Simulation summary

- Ca2Zn3In [Cm], (010) surface, 9.1 Å film: r2SCAN+D3(BJ)-ATM workfunction 3.67 eV
- (0 1 0) TiMo8 surface [C2/m], 6.6 Å thick: r²SCAN workfunction 4.69 eV
- TiRu2Ge [Fm-3m], (110) surface, 8.5 Å film: TASK workfunction 3.89 eV
- (11-20) La3Bi2S surface [P-3m1], 6.7 Å thick: r2SCAN+SOC workfunction 3.19 eV